Calculated properties

At the r2SCAN+SOC level, Cr3Mo3W6C7N5 (#1) ((001) in-plane biaxial strain of +0.5%) shows a DOS near EF (about ±0.4 eV) of 0.334 states/eV per atom. At the hybrid DFT (HSE06) level, GaCu2AuTe4 (#42) shows a DOS near EF (about ±0.4 eV) of 0.458 states/eV per atom. According to TASK, CoVGe (#129) has a DOS near EF (about ±0.4 eV) of 0.447 states/eV per atom. At the AM05 level, PtFe3Hf4 (#47) (spin-unpolarized) shows a DOS near EF (about ±0.4 eV) of 0.893 states/eV per atom. At the AM05 level, GaCr (#221) (uniaxial strain ε = +0.8% along [111]) shows a DOS near EF (about ±0.4 eV) of 0.955 states/eV per atom and a largest on-site spin moment of 2.847 μB. At the DFT (LDA) level, Ga3PAs2 (C2/m) (C2/m order with 56% unlike pairs) shows a DOS near EF (about ±0.4 eV) of 0.469 states/eV per atom. At the r2SCAN+rVV10 level, AlBNAs (#156) (lattice fixed to that of AlBNP) shows a DOS near EF (about ±0.4 eV) of 0.183 states/eV per atom. According to rVV10, C4N5S3 (#2) (at 1 gigapascals) has a DOS near EF (about ±0.4 eV) of 0.174 states/eV per atom. According to DFT (r2SCAN), AlHfZr4N6 (#12) ((001) in-plane biaxial strain of -1%) has a DOS near EF (about ±0.4 eV) of 0.255 states/eV per atom, an E(ε) − E(0) of 3.278 meV atom⁻¹ and an average in-plane stress (tensile positive) of -4.084 GPa. According to DFT (r2SCAN), In9LaCa2 (#139) (I4/mmm-ordered, unlike-pair fraction 56%) has a DOS near EF (about ±0.4 eV) of 0.475 states/eV per atom and a configurational energy (P4/mmm ordering taken as zero) of 3.076 meV atom⁻¹. According to GFN1-xTB (tight binding), Nb3TaS8 (#44) (at 3 gigapascals) has a DOS near EF (about ±0.4 eV) of 0.905 states/eV per atom. According to optB88-vdW, AlYLaMg (#131) has a DOS near EF (about ±0.4 eV) of 0.800 states/eV per atom. According to HSE06+D3(BJ), WNb2VSe8 (#25) (remark: doubtful: the cells may be in different spin or electronic states, so their differences needn't come from the stated change) has a DOS near EF (about ±0.4 eV) of 0.139 states/eV per atom. At the HISS level, L10 MnPt (uniaxial strain ε = +0.75% along [100]) (remark: doubtful: the run may have ended in a false, metastable or unconverged electronic or spin state) shows a DOS near EF (about ±0.4 eV) of 0.219 states/eV per atom and a largest on-site spin moment of 4.508 μB. In the lab, unstrained MnPt (tetragonal, P4/mmm) shows an ordered moment of 4.3 μB (for Mn, 290 K). According to DFT (r2SCAN), VCr2CdO6 (#146) (R3-ordered, unlike-pair fraction 100%) (remark: doubtful: the run may have ended in a false, metastable or unconverged electronic or spin state) has a DOS near EF (about ±0.4 eV) of 0.277 states/eV per atom. At the DFT (PBEsol) level, orthorhombic CoMnSi shows a DOS near EF (about ±0.4 eV) of 0.726 states/eV per atom, a spin polarization near the Fermi level of -19.48 % and a largest on-site spin moment of 2.734 μB. Experiment gives CoMnSi (Pnma) an ordered moment of 3 μB (TiNiSi type, for Mn, approximate). According to MS0, Pd4RuFe3Sc8 (#139) has a DOS near EF (about ±0.4 eV) of 0.310 states/eV per atom. At the DFT (PBEsol) level, Pd2AuCuSn4 (P312) shows a DOS near EF (about ±0.4 eV) of 0.377 states/eV per atom, a highest Γ-point phonon frequency of the simulation cell of 218.2 cm-1 and a configurational energy (P-3m1 ordering taken as zero) of 11.01 meV atom⁻¹. According to optB86b-vdW, VNbS2Se2 (#164) (↑↓↑↓ spin stacking of (0001) planes) has a DOS near EF (about ±0.4 eV) of 0.623 states/eV per atom and a largest on-site spin moment of 0.738 μB. At the BEEF-vdW level, Ti2ZrHfS4Se4 (#12) shows a DOS near EF (about ±0.4 eV) of 0.354 states/eV per atom. According to DFT (PBEsol), FePd8Cu2 (C2/m) has a DOS near EF (about ±0.4 eV) of 1.002 states/eV per atom, a spin polarization near the Fermi level of -17.29 %, a polycrystalline shear modulus in the Voigt-Reuss-Hill approximation of 64.58 GPa, a modulus of elasticity (Hill average) of 174.5 GPa, a largest on-site spin moment of 3.348 μB and a ν_VRH of 0.351. According to mBEEF, Cu5Ir3Ti8 (#99) has a DOS near EF (about ±0.4 eV) of 0.867 states/eV per atom. At the DFT (PBEsol) level, Ni3In (Pm-3m) (spins alternating (111) planes) shows a DOS near EF (about ±0.4 eV) of 1.305 states/eV per atom, a largest on-site spin moment of 0.000 μB and a ΔE relative to the ferromagnetic (FM) start of 5.89 meV per Ni atom. At the hybrid DFT (HSE06) level, Fe3B (I-42m) (-1.2% biaxial strain in the (100) plane) shows a DOS near EF (about ±0.4 eV) of 0.310 states/eV per atom, a spin polarization near the Fermi level of -38.46 % and a largest on-site spin moment of 3.050 μB. At the N12 level, AlIr6Li5 (#71) (lattice fixed to that of Mg5Ir6Al) shows a DOS near EF (about ±0.4 eV) of 1.125 states/eV per atom. At the DFT (PBEsol) level, GaHf8N4 (#87) (lattice fixed to that of Ti8GaN4) (remark: doubtful: the average over energy may be far from the value at the Fermi level itself, and can even change the other way) shows a DOS near EF (about ±0.4 eV) of 0.479 states/eV per atom. According to HISS, Bi2Cu4AuNi5 (#8) has a DOS near EF (about ±0.4 eV) of 0.328 states/eV per atom. At the PBEsol+D3(BJ)-ATM level, CsUZrTe5 (Pmma) (+1.5% shear strain between [001] and [010]) shows a DOS near EF (about ±0.4 eV) of 0.884 states/eV per atom, a spin polarization near the Fermi level of 69.16 % and a largest on-site spin moment of 1.784 μB. According to DFT (PBEsol), Al4CoU (#189) (uniaxial strain ε = +1% along [0001]) has a DOS near EF (about ±0.4 eV) of 1.163 states/eV per atom, a spin polarization near the Fermi level of 45.37 %, a largest on-site spin moment of 1.402 μB, an E(ε) − E(0) of 0.865 meV atom⁻¹ and a uniaxial stress (tension positive) of 1.691 GPa. At the DFT (r2SCAN) level, Zr6CN5 (C2/m) (-1% uniaxial strain along [010]) shows a DOS near EF (about ±0.4 eV) of 0.274 states/eV per atom, an E(ε) − E(0) of 1.589 meV atom⁻¹ and a uniaxial stress (tension positive) of -4.028 GPa. At the optB86b-vdW level, HfZrV6Ge4 (Amm2) (on the lattice of HfZrTi6Ge4) shows a DOS near EF (about ±0.4 eV) of 0.708 states/eV per atom. At the MS-B86bl level, In3B5N6As2 (Pmm2) shows a DOS near EF (about ±0.4 eV) of 0.307 states/eV per atom.